First-principles data

With r²SCAN with half a core hole, we obtain for an O atom (neighbours Ga at 1.84 Å (which has 4 O), Ga at 1.88 Å (4 O), Ga at 1.92 Å (5 O); 1.85 Å from the defect) at an O vacancy (charge +2; the missing O was bonded to 2 Ga and 1 Zn; nearest metals Ga at 1.9 Å, Ga at 2.2 Å, Zn at 2.5 Å, Ga at 3.4 Å and Ga at 3.5 Å) in amorphous gallium zinc oxide with an atomic Ga:Zn ratio of 2:1 (1 eV broadening applied, energy calibrant: measured ZnO peak) (remark: not checked against measurements; a learned potential made the glass) a cross section at the 1st of 2 maxima in the O K-edge NEXAFS spectrum of 1.40 Mb and an O K-edge XANES peak height (absolute cross section, 2nd of 2 peaks) of 0.53 Mb. Calculations on an O atom (neighbours Ga at 2.11 Å (which has 5 O), In at 2.16 Å (5 O), In at 2.18 Å (5 O), In at 2.20 Å (6 O); 3.09 Å from the defect) at an O vacancy (charge +2; the missing O was bonded to 1 Ga and 2 Zn; nearest metals Zn at 2.1 Å, Ga at 2.1 Å, Zn at 2.9 Å, In at 2.9 Å and Ga at 3.1 Å) in amorphous InGaZnO4 (cooled at 3 K/ps) (1 eV broadening, energy scale calibrated to ZnO's measured peak) with r²SCAN with half a core hole (remark: not checked against measurements; a learned potential made the glass; includes a lasting rearrangement of the glass) yield a cross section at the 1st of 3 maxima in the O K-edge NEXAFS spectrum of 1.07 Mb, an O K-edge XANES peak height (absolute cross section, 2nd of 3 peaks) of 1.12 Mb and an oxygen K-edge X-ray absorption cross section at peak 3 of 3 of 0.41 Mb. Calculations on an O atom (of a hydroxyl; neighbours In at 2.16 Å (which has 6 O), In at 2.45 Å (6 O); H at 0.970 Å; 0.97 Å from the defect) at interstitial H (charge +1; as a hydroxyl; nearest metals In at 2.5 Å, In at 2.7 Å, Ga at 3.0 Å, In at 3.2 Å and In at 3.3 Å) in amorphous indium gallium zinc oxide with an atomic ratio of In:Ga:Zn = 1:4:1 (1 eV broadening applied, energy calibrant: measured ZnO peak) with LAK with a full core hole on r²SCAN geometries (remark: not checked against measurements; a learned potential made the glass) yield a cross section at the 1st of 2 maxima in the O K-edge NEXAFS spectrum of 1.43 Mb and an O K-edge XANES peak height (absolute cross section, 2nd of 2 peaks) of 0.76 Mb. Calculations on an O atom (neighbours Ga at 1.86 Å (which has 4 O), Ga at 2.06 Å (6 O), In at 2.20 Å (5 O), In at 2.23 Å (5 O)) in amorphous indium gallium zinc oxide with an atomic ratio of In:Ga:Zn = 2:3:1 (non-defective cell, melt-quench realization 4, spectrum broadened by 1 eV, photon energies calibrated using the experimental ZnO peak) with r²SCAN with half a core hole (remark: not checked against measurements; a learned potential made the glass) yield a cross section at the 1st of 3 maxima in the O K-edge NEXAFS spectrum of 1.27 Mb, an O K-edge XANES peak height (absolute cross section, 2nd of 3 peaks) of 0.86 Mb and an oxygen K-edge X-ray absorption cross section at peak 3 of 3 of 0.97 Mb. Calculations on an O atom (neighbours Ga at 1.88 Å (which has 4 O), Zn at 2.01 Å (4 O), Zn at 2.04 Å (4 O), Zn at 2.07 Å (4 O); 3.14 Å from the defect) at an O vacancy (charge +2; the missing O was bonded to 2 Ga and 1 Zn; nearest metals Ga at 3.0 Å, Zn at 3.0 Å, Ga at 3.0 Å, Ga at 3.0 Å and Ga at 3.7 Å) in amorphous gallium zinc oxide with an atomic Ga:Zn ratio of 1:1 (1 eV broadening applied, energy calibrant: measured ZnO peak) with r²SCAN with a full core hole (remark: not checked against measurements; a learned potential made the glass; includes a lasting rearrangement of the glass) yield a cross section at the 1st of 3 maxima in the O K-edge NEXAFS spectrum of 1.24 Mb, an O K-edge XANES peak height (absolute cross section, 2nd of 3 peaks) of 0.40 Mb and an oxygen K-edge X-ray absorption cross section at peak 3 of 3 of 0.39 Mb. Calculations on the mean spectrum of 8 random O atoms in am-In2O3 (non-defective cell, melt-quench realization 7, spectrum broadened by 1 eV, photon energies calibrated using the experimental ZnO peak) with LAK with a full core hole on r²SCAN geometries (remark: not checked against measurements; a learned potential made the glass) yield a cross section at the 1st of 2 maxima in the O K-edge NEXAFS spectrum of 0.99 Mb and an O K-edge XANES peak height (absolute cross section, 2nd of 2 peaks) of 0.69 Mb. Calculations on an O atom (neighbours Zn at 1.96 Å (which has 4 O), In at 2.07 Å (5 O), In at 2.16 Å (5 O), In at 2.37 Å (6 O)) in amorphous indium gallium zinc oxide with an atomic ratio of In:Ga:Zn = 2:1:3 (non-defective cell, melt-quench realization 6, spectrum broadened by 1 eV, photon energies calibrated using the experimental ZnO peak) with LAK with a full core hole on r²SCAN geometries (remark: not checked against measurements; a learned potential made the glass) yield a cross section at the 1st of 4 maxima in the O K-edge NEXAFS spectrum of 0.80 Mb, an O K-edge XANES peak height (absolute cross section, 2nd of 4 peaks) of 0.68 Mb, an oxygen K-edge X-ray absorption cross section at peak 3 of 4 of 0.79 Mb and a maximum cross-section of the 4th of 4 peaks in the O K-edge absorption spectrum of 0.38 Mb. Calculations on an O atom (neighbours In at 2.07 Å (which has 6 O), In at 2.16 Å (6 O), In at 2.19 Å (5 O), In at 2.21 Å (5 O)) in amorphous In-Ga oxide (In:Ga = 1:1) (defect-free, quenched sample 7, 1 eV broadening, energy scale calibrated to ZnO's measured peak) with r²SCAN with half a core hole (remark: not checked against measurements; a learned potential made the glass) yield a cross section at the 1st of 2 maxima in the O K-edge NEXAFS spectrum of 1.20 Mb and an O K-edge XANES peak height (absolute cross section, 2nd of 2 peaks) of 1.05 Mb. With r²SCAN with a full core hole, we obtain for an O atom (neighbours Ga at 1.89 Å (which has 4 O), Ga at 1.93 Å (5 O), In at 2.25 Å (6 O), Ga at 2.26 Å (5 O)) in amorphous indium gallium oxide with an atomic In:Ga ratio of 1:5 (non-defective cell, melt-quench realization 6, spectrum broadened by 1 eV, photon energies calibrated using the experimental ZnO peak) (remark: not checked against measurements; a learned potential made the glass) a cross section at the 1st of 3 maxima in the O K-edge NEXAFS spectrum of 1.38 Mb, an O K-edge XANES peak height (absolute cross section, 2nd of 3 peaks) of 0.74 Mb and an oxygen K-edge X-ray absorption cross section at peak 3 of 3 of 0.76 Mb. Calculations on an O atom (neighbours In at 2.14 Å (which has 5 O), In at 2.16 Å (5 O), In at 2.30 Å (6 O), In at 2.33 Å (6 O)) in amorphous indium zinc oxide with an atomic In:Zn ratio of 2:1 (non-defective cell, melt-quench realization 7, spectrum broadened by 1 eV, photon energies calibrated using the experimental ZnO peak) with r²SCAN with a full core hole (remark: not checked against measurements; a learned potential made the glass) yield a cross section at the 1st of 3 maxima in the O K-edge NEXAFS spectrum of 1.14 Mb, an O K-edge XANES peak height (absolute cross section, 2nd of 3 peaks) of 0.72 Mb and an oxygen K-edge X-ray absorption cross section at peak 3 of 3 of 0.70 Mb. With r²SCAN with half a core hole, we obtain for an O atom (neighbours Ga at 1.80 Å (which has 3 O), Zn at 2.06 Å (4 O), Zn at 2.11 Å (4 O), Zn at 2.16 Å (4 O); 2.41 Å from the defect) at an O vacancy (charge +2; the missing O was bonded to 2 Ga and 1 Zn; nearest metals Ga at 1.9 Å, Zn at 2.2 Å, Zn at 3.3 Å, Zn at 3.5 Å and Zn at 3.5 Å) in amorphous Ga-Zn oxide (Ga:Zn = 1:5) (1 eV broadening, energy scale calibrated to ZnO's measured peak) (remark: not checked against measurements; a learned potential made the glass; includes a lasting rearrangement of the glass) a cross section at the 1st of 5 maxima in the O K-edge NEXAFS spectrum of 1.03 Mb, an O K-edge XANES peak height (absolute cross section, 2nd of 5 peaks) of 0.85 Mb, an oxygen K-edge X-ray absorption cross section at peak 3 of 5 of 0.99 Mb, a maximum cross-section of the 4th of 5 peaks in the O K-edge absorption spectrum of 0.76 Mb and a maximum cross-section of the 5th of 5 peaks in the O K-edge absorption spectrum of 0.55 Mb. With r²SCAN with half a core hole, we obtain for an O atom (neighbours Ga at 1.84 Å (which has 4 O), Ga at 1.92 Å (4 O), Zn at 1.97 Å (4 O), Zn at 2.42 Å (5 O)) in amorphous gallium zinc oxide with an atomic Ga:Zn ratio of 1:2 (non-defective cell, melt-quench realization 1, spectrum broadened by 1 eV, photon energies calibrated using the experimental ZnO peak) (remark: not checked against measurements; a learned potential made the glass) a cross section at the 1st of 2 maxima in the O K-edge NEXAFS spectrum of 1.43 Mb and an O K-edge XANES peak height (absolute cross section, 2nd of 2 peaks) of 0.71 Mb. With r²SCAN with half a core hole, we obtain for an O atom (neighbours Ga at 1.91 Å (which has 5 O), In at 2.06 Å (6 O), In at 2.14 Å (6 O)) in amorphous In-Ga oxide (In:Ga = 2:1) (defect-free, quenched sample 7, 1 eV broadening, energy scale calibrated to ZnO's measured peak) (remark: not checked against measurements; a learned potential made the glass) a cross section at the 1st of 3 maxima in the O K-edge NEXAFS spectrum of 1.00 Mb, an O K-edge XANES peak height (absolute cross section, 2nd of 3 peaks) of 0.90 Mb and an oxygen K-edge X-ray absorption cross section at peak 3 of 3 of 0.93 Mb. Calculations on an O atom (neighbours Ga at 1.82 Å (which has 4 O), Ga at 1.88 Å (4 O), In at 2.12 Å (5 O)) in amorphous indium gallium oxide with an atomic In:Ga ratio of 1:2 (non-defective cell, melt-quench realization 1, spectrum broadened by 1 eV, photon energies calibrated using the experimental ZnO peak) with r²SCAN with half a core hole (remark: not checked against measurements; a learned potential made the glass) yield a cross section at the 1st of 3 maxima in the O K-edge NEXAFS spectrum of 0.92 Mb, an O K-edge XANES peak height (absolute cross section, 2nd of 3 peaks) of 1.05 Mb and an oxygen K-edge X-ray absorption cross section at peak 3 of 3 of 1.21 Mb. With LAK with a full core hole on r²SCAN geometries, we obtain for an O atom (neighbours Zn at 1.96 Å (which has 4 O), Zn at 2.00 Å (4 O), In at 2.14 Å (5 O), In at 2.35 Å (6 O)) in amorphous In-Ga-Zn oxide (In:Ga:Zn = 5:1:6) (defect-free, quenched sample 5, 1 eV broadening, energy scale calibrated to ZnO's measured peak) (remark: not checked against measurements; a learned potential made the glass) a cross section at the 1st of 2 maxima in the O K-edge NEXAFS spectrum of 0.96 Mb and an O K-edge XANES peak height (absolute cross section, 2nd of 2 peaks) of 0.93 Mb. With r²SCAN with a full core hole, we obtain for an O atom (neighbours Zn at 1.99 Å (which has 4 O), In at 2.11 Å (6 O), In at 2.12 Å (5 O); 3.23 Å from the defect) at an O vacancy (charge 0; the missing O was bonded to 3 In and 1 Zn; nearest metals In at 2.0 Å, In at 2.2 Å, In at 2.5 Å, Zn at 3.3 Å and In at 3.5 Å) in amorphous indium zinc oxide with an atomic In:Zn ratio of 5:1 (1 eV broadening applied, energy calibrant: measured ZnO peak) (remark: not checked against measurements; a learned potential made the glass; it may ionize in a larger cell) a cross section at the 1st of 4 maxima in the O K-edge NEXAFS spectrum of 1.15 Mb, an O K-edge XANES peak height (absolute cross section, 2nd of 4 peaks) of 0.67 Mb, an oxygen K-edge X-ray absorption cross section at peak 3 of 4 of 0.57 Mb and a maximum cross-section of the 4th of 4 peaks in the O K-edge absorption spectrum of 0.46 Mb.